Calculated properties

Calculations on the cathodic reaction of [SnCl3(OH)2(H2O)]⁻ with 2 H⁺ and 2 e⁻ to give [SnCl3]⁻ and 3 H2O in aqueous media with PBE0-D3(BJ)/SMD//B3LYP-D4 with 12 explicit outer waters (remark: the method's mean absolute error on like measurements is 0.19 V) yield a standard reduction potential vs. SHE of 0.36 V.
Calculations on the formation of [VF2(OH)(H2O)3]⁺ by H⁺-coupled single-electron reduction of [VOF2(H2O)3]⁺ in water with ωB97M-V/SMD//B3LYP-D4 with no outer waters (remark: this method missed its lab check; the method's mean absolute error on like measurements is 0.49 V) yield a standard reduction potential vs. SHE of 1.17 V.
Calculations on the aqueous half-reaction [Cu(CH3O3S)(H2O)5]⁺ + e⁻ ⇌ [Cu(CH3O3S)(H2O)3] + 2 H2O (ligand, in any protonation state: methanesulfonate) with LC-ωPBE-D3(BJ)/SMD//B3LYP-D4 with no outer waters and a literature proton hydration energy (remark: the same calculation in ωB97M-V/SMD missed its lab check; the method's mean absolute error on like measurements is 0.44 V) yield a standard reduction potential vs. SHE of 0.66 V.
With r²SCAN-D4/SMD//B3LYP-D4 with no outer waters, we obtain for the aqueous half-reaction [MoF(OH)3(H2O)2] + H⁺ + e⁻ ⇌ [MoF(OH)2(H2O)3] (remark: the same calculation in ωB97M-V/SMD missed its lab check; the method's mean absolute error on like measurements is 0.26 V) a standard reduction potential vs. SHE of -0.65 V.
Calculations on the aqueous half-reaction [MoO2F(OH)(H2O)2] + e⁻ ⇌ [MoOF(OH)3]⁻ + H2O with PBE0-D3(BJ)/SMD//B3LYP-D4 with 12 explicit outer waters (remark: the method's mean absolute error on like measurements is 0.19 V) yield a standard reduction potential vs. SHE of -0.05 V.
Calculations on the aqueous half-reaction [MoF4(H2O)2] + e⁻ ⇌ [MoF4(H2O)2]⁻ with r²SCAN-D4/SMD//B3LYP-D4 with 12 explicit outer waters (remark: the method's mean absolute error on like measurements is 0.30 V) yield a standard reduction potential vs. SHE of -0.30 V.
Calculations on the aqueous half-reaction [Pd(OH)3(H2O)3]⁺ + 2 H⁺ + 2 e⁻ ⇌ [Pd(OH)(H2O)3]⁺ + 2 H2O with r²SCAN-D4/SMD//B3LYP-D4 with 12 explicit outer waters (remark: the method's mean absolute error on like measurements is 0.30 V) yield a standard reduction potential vs. SHE of 1.10 V.
Calculations on the aqueous half-reaction [AsO(OH)3] + 2 e⁻ ⇌ [AsO2(OH)]²⁻ + H2O with ωB97M-V/C-PCM//B3LYP-D4 with no outer waters and a literature proton hydration energy (remark: the same calculation in ωB97M-V/SMD missed its lab check) yield a standard reduction potential vs. SHE of -0.54 V.
With ωB97M-V/C-PCM//B3LYP-D4 with no outer waters and a literature proton hydration energy, we obtain for the aqueous half-reaction [MoOCl(OH)2(H2O)2] + e⁻ ⇌ [MoCl(OH)4(H2O)]⁻ (remark: the same calculation in ωB97M-V/SMD missed its lab check) a standard reduction potential vs. SHE of -0.39 V.
With PBE0-D3(BJ)/SMD//B3LYP-D4 with no outer waters and a literature proton hydration energy, we obtain for the aqueous half-reaction [Pt(OH)3(H2O)3]⁺ + 2 e⁻ ⇌ [Pt(OH)3(H2O)]⁻ + 2 H2O (remark: the same calculation in ωB97M-V/SMD missed its lab check; the method's mean absolute error on like measurements is 0.38 V) a standard reduction potential vs. SHE of 0.63 V.
Calculations on the aqueous half-reaction [VOF3(HF)(H2O)] + H⁺ + e⁻ ⇌ [VF4(H2O)2] with r²SCAN-D4/SMD//B3LYP-D4 with no outer waters (remark: the same calculation in ωB97M-V/SMD missed its lab check; the method's mean absolute error on like measurements is 0.26 V) yield a standard reduction potential vs. SHE of 0.76 V.
Calculations on the aqueous half-reaction [Cu(N2H4)(H2O)5]²⁺ + e⁻ ⇌ [Cu(N2H4)(H2O)3]⁺ + 2 H2O (ligand, in any protonation state: hydrazine) with r²SCAN-D4/SMD//B3LYP-D4 with 12 explicit outer waters (remark: the method's mean absolute error on like measurements is 0.30 V) yield a standard reduction potential vs. SHE of 0.10 V.
With PBE0-D3(BJ)/SMD//B3LYP-D4 with 12 explicit outer waters, we obtain for the aqueous half-reaction [Ir(NH3)2(H2O)4]⁴⁺ + e⁻ ⇌ [Ir(NH3)2(H2O)4]³⁺ (remark: the method's mean absolute error on like measurements is 0.19 V; a ligand is largely a radical, so the oxidation state is only formal) a standard reduction potential vs. SHE of 3.60 V.
With ωB97M-V/C-PCM//B3LYP-D4 with no outer waters and a literature proton hydration energy, we obtain for the aqueous half-reaction [FeCl(H2O)5]²⁺ + e⁻ ⇌ [FeCl(H2O)5]⁺ (remark: the same calculation in ωB97M-V/SMD missed its lab check) a standard reduction potential vs. SHE of 1.97 V.
Calculations on the aqueous half-reaction [Fe(C6H5O7)(H2O)3] + e⁻ ⇌ [Fe(C6H5O7)(H2O)3]⁻ (ligand, in any protonation state: citrate) with ωB97M-V/SMD//B3LYP-D4 with no outer waters and a literature proton hydration energy (remark: this method missed its lab check; the method's mean absolute error on like measurements is 0.49 V) yield a standard reduction potential vs. SHE of 0.77 V.
With PBE0-D3(BJ)/SMD//B3LYP-D4 with 12 explicit outer waters, we obtain for the aqueous half-reaction [Ir(OH)5(H2O)]⁻ + e⁻ ⇌ [Ir(OH)5(H2O)]²⁻ (remark: the method's mean absolute error on like measurements is 0.19 V) a standard reduction potential vs. SHE of 0.05 V.